First-principles data

- Li4ZnN2(11-20) surface (space group R-3m, No. 166), film thickness 7.2 Å: HSE06 computed band gap 2.29 eV
- NiAs-type TiSe (space group P63/mmc), Re substituting for Ti, 1 in 18: r2SCAN lattice constant a 3.429 Å, cell parameter along the c axis 6.710 Å, doped-site bond distance d_avg, averaged over the 6 nearest neighbours 2.597 Å, relative change in volume per atom -0.411 %
- NbSnPt2S8 (space group C2/m, No. 12), Sn_i^× center, 24-atom host supercell, chemical potentials taken from the elemental phases: HSE06 (remark: doubtful: it includes the strain energy of another functional's geometry) E_f 1.43 eV
- CaMgSbI (space group R-3m), sheet, 2 layers: PBEsol+D3 ionization energy 5.12 eV
- Sr5Ca (space group Pmmn, No. 59), Ba_Ca center, site fraction 1/4: mBEEF computed energy gap between occupied and unoccupied states 0.000 eV
- β-yttrium disilicate, manganese on the yttrium site, site fraction 1/6: PBEsol (remark: doubtful) computed maximum bandgap in the neighbourhood of the Fermi energy 1.069 eV
- V2IrRh5 (space group Amm2): HSE12s computed band gap 0.00 eV
- ScOCl (scandium oxychloride) (space group Pmmn, No. 59): SG4 reciprocal of the direction-averaged inverse hole effective mass 0.925 m0